DFT results

87R-SiC, +2.4% (0001) biaxial strain by r2SCAN+D4 => energy relative to the unstrained cell 22.01 meV/atom, mean in-plane stress, positive in tension 13.64 GPa
trigonal Ta3Ir3Cu4 (P3m1) by LDA (remark: doubtful: it includes the strain energy of another functional's geometry) => formation energy 0.17 eV per atom
rhombohedral YSc4N5 (R-3m), +2% uniaxial deformation along [1-100] by MACE-MPA-0 (machine-learned potential) => volume 12.3 Å³ per atom
tetragonal CrGaBr2F (P4/mmm), FM spin arrangement by HSE06 (remark: doubtful: it includes the strain energy of another functional's geometry) => formation energy -1.37 eV per atom
monoclinic Ni3CuSn3 (Cm) by MACE-MPA-0 (machine-learned potential) (remark: without LO-TO splitting) => highest zone-center phonon frequency 246 cm⁻¹
orthorhombic Ca2In (Pnma) by r2SCAN => longest distance from Ca to its first shell of neighbours 4.033 Å
triclinic V2AgO6 (P-1) by r2SCAN => theoretical band gap 0.53 eV
TiCo6Ge6 (P6/mmm), -3% uniaxial strain along [11-20] by r2SCAN => mean transverse strain 0.672 %
tetragonal Mg2Cd3S4Se (I-4m2) by TASK => mean electron effective mass 0.29 electron masses
tetragonal Zr8Rh (I4/mmm) by r2SCAN => density 7.111 g/cm³, mean distance to the nearest neighbour 2.966 Å, lattice constant a 10.85 Å, lattice constant c 3.304 Å, mean distance from the Zr site to its 14 nearest neighbours 3.257 Å
hexagonal Ru9Ni (P-6m2), -2.4% (0001) biaxial strain by PBEsol => volume 12.6 Å³ per atom
Pr5P4S (Immm) by PBEsol => net magnetic moment 1.02 μB per atom
cubic HgI (Pm-3m), under 0.5 GPa pressure by r2SCAN+D3(BJ) => density of states within about 0.2 eV of the Fermi level 0.322 states/eV per atom, mean Fermi velocity 8.755 10⁵ m/s, enthalpy relative to the I4/mmm structure 271.7 meV/atom
monoclinic FeNiSe4 (P21/c) by PBEsol => bulk modulus 124 GPa
Kr (P63/mmc) by r2SCAN+rVV10 => theoretical smallest direct gap 7.977 eV [measured: Kr (solid, Fm-3m): band gap 11.6 eV (single crystal)]
monoclinic NaSbS2 (C2/c), started as C2/c by PBEsol => energy relative to the C2/m structure -10.76 meV/atom
trigonal AlHBrI (P-3m1) by MS-B86bl (remark: doubtful: it includes the strain energy of another functional's geometry) => formation energy -0.04 eV per atom
tetragonal Pt5PbP (P4/mmm) by PBEsol => elastic constant C33 285.0 GPa, elastic constant C44 0.84 GPa, Poisson's ratio (Hill average) 0.442, longitudinal speed of sound in a polycrystal 3.645 km/s, transverse speed of sound in a polycrystal 1.176 km/s, elastic Debye temperature 157.0 K
trigonal LuHBrI (P-3m1) by HSE06+D3(BJ) => theoretical band gap 4.02 eV
monoclinic Rh2CuAl (P2/m), keeping the Ni2CuAl lattice by r2SCAN => density of states within about 0.2 eV of the Fermi level 0.456 states/eV per atom
tetragonal TiCu5As (P4/mmm) by PET-OMat-S (machine-learned potential) => bulk modulus 112 GPa
MnGa2SbO8 (Cmmm), at 20 GPa by HSE06 => largest spin moment on one atom 2.492 μB
monoclinic Cd2Zr3O8 (C2/m) by HSE06 => lattice constant a 10.70 Å, lattice constant b 6.437 Å, lattice constant c 5.529 Å, density 5.622 g/cm³, mean distance to the nearest neighbour 2.096 Å, β of the conventional cell 103.5 °
L11 PtCu, +1.6% (10-10) biaxial strain by r2SCAN => volume 13.9 Å³ per atom